Computed values

[r²SCAN] amorphous Ge31Se37Te32 (remark: a learned potential made the glass): static dielectric constant ε_0 = 16.0
[r²SCAN] tantalum barium oxide glass (Ta0.62Ba0.38O1.93) (remark: a learned potential made the glass): static dielectric constant ε_0 = 14.2
[r²SCAN] Se-Ge-Sb glass (28 at.% Ge and 17 at.% Sb, balance Se) (remark: a learned potential made the glass): static dielectric constant ε_0 = 18.7
[r²SCAN] SiBaON glass (28.3 at.% Si, 15.2 at.% Ba, 26 at.% O and 30.5 at.% N) (remark: a learned potential made the glass): static dielectric constant ε_0 = 11.6
[r²SCAN] silicon sodium lithium oxide glass (Si0.5Na0.35Li0.15O1.25) (remark: a learned potential made the glass): static dielectric constant ε_0 = 5.96
[r²SCAN] indium aluminum silicon oxide glass (In0.78Al0.13Si0.09O1.545) (remark: a learned potential made the glass): static dielectric constant ε_0 = 14.1
[r²SCAN] amorphous Ta54Al21W19Ti6 oxide (remark: a learned potential made the glass): static dielectric constant ε_0 = 13.9
[r²SCAN] Se-Ge-Sb glass (35 at.% Ge and 26 at.% Sb, balance Se) (remark: a learned potential made the glass): static dielectric constant ε_0 = 28.2
[r²SCAN] HfYON glass (25.7 at.% Hf, 12.6 at.% Y, 44.4 at.% O and 17.3 at.% N) (remark: a learned potential made the glass): static dielectric constant ε_0 = 20.8
[r²SCAN] amorphous Al68Si20Y12 oxynitride with 12% N (remark: a learned potential made the glass): static dielectric constant ε_0 = 9.44
[r²SCAN] amorphous Si63Y37 oxynitride with 45% N (remark: a learned potential made the glass): static dielectric constant ε_0 = 12.1
[r²SCAN] zirconium niobium oxide glass (Zr0.53Nb0.47O2.235) (remark: a learned potential made the glass): static dielectric constant ε_0 = 26.0
[r²SCAN] silicon aluminum hafnium oxide glass (Si0.45Al0.42Hf0.13O1.79) (remark: a learned potential made the glass): static dielectric constant ε_0 = 6.80
[r²SCAN] SiMgBON glass (23.2 at.% Si, 12.9 at.% Mg, 6.9 at.% B, 31.9 at.% O and 25.1 at.% N) (remark: a learned potential made the glass): static dielectric constant ε_0 = 7.16
[r²SCAN] lanthanum zirconium oxide glass (La0.64Zr0.36O1.68) (remark: a learned potential made the glass): static dielectric constant ε_0 = 27.0
[r²SCAN] hafnium zinc tellurium oxide glass (Hf0.28Zn0.14Te0.58O1.86) (remark: a learned potential made the glass): static dielectric constant ε_0 = 16.4